Simulation summary

According to r2SCAN on HSE06 geometries, the Ge-Mg pair (Ge_C–Mg_C) in C (#227) (charge +1, spin 1/2, about Cs symmetry, nucleus: C with 4 C at 1.52 to 1.55 Å, 2.31 Å from the atom with the most spin, mean of 2 alike) has a net spin on the atom (in its Voronoi cell) of 0.033 electrons.

According to LAK with a full core hole on r2SCAN geometries, an O atom (of a hydroxyl; neighbours Zn at 2.07 Å (which has 4 O), In at 2.27 Å (6 O), In at 2.37 Å (6 O); H at 0.970 Å; 0.97 Å from the defect) at interstitial H (charge +1; as a hydroxyl; nearest metals Zn at 2.4 Å, In at 2.7 Å, In at 2.7 Å, In at 2.8 Å and Zn at 2.9 Å) in amorphous In-Ga-Zn oxide (In:Ga:Zn = 2:1:2) (1 eV broadening, energy scale calibrated to ZnO's measured peak) (remark: not checked against measurements; a learned potential made the glass) has a peak cross-section of the O K-edge absorption (1st of 2 peaks) of 1.37 Mb and a peak cross-section of the O K-edge absorption (2nd of 2 peaks) of 0.78 Mb.

According to DFT-r2SCAN, an O atom (bonded to 3 Ga and 1 Zn; to 2 Ga and 1 Zn without the defect; 2.33 Å from the defect) at an O vacancy holding two H (charge +2; as one H on metal and a hydroxyl; the missing O was bonded to 2 Ga and 1 Zn; nearest metals Ga at 1.7 Å, Ga at 1.9 Å, Zn at 2.3 Å, Zn at 2.7 Å and Ga at 3.4 Å) in amorphous gallium zinc oxide with an atomic Ga:Zn ratio of 1:1 (remark: such values missed their lab check; a learned potential made the glass) has a quadrupole coupling C_Q of ¹⁷O of -3.83 MHz and a field-gradient asymmetry η of 0.17.

At the DD-r2SCAN level, the Mg-vacancy pair (Mg_Ga–Vac_N) in wurtzite GaN (#186) (overall spin moment 0 μB when the defect charge is +2, 1 μB when it is +1) (remark: one charge is never the lowest (negative U); such barriers missed their lab check, and real ones can be far lower) shows a classical capture barrier from the configuration-coordinate curves (electron capture at charge +2) of 0.75 eV, a Marcus capture barrier (electron capture at charge +2) of 0.79 eV, a classical capture barrier from the configuration-coordinate curves (hole capture at charge +1) of 0.01 eV and a Marcus capture barrier (hole capture at charge +1) of 0.00 eV.